DFT results

crystal, space group, case, functional, ²⁷Al quadrupolar coupling constant [MHz], spin-up minus spin-down electron count in the atom's Voronoi cell [electrons]
wurtzite AlN, P63mc, "C on N's site next to Hf on Al's site, charge -1, spin 1/2, about Cs symmetry, nucleus: Al with 4 N at 1.90 to 1.94 Å, 2.95 Å from the atom with the most spin, mean of 2 alike", PBEsol on HSE06 geometries, -1.80, 0.124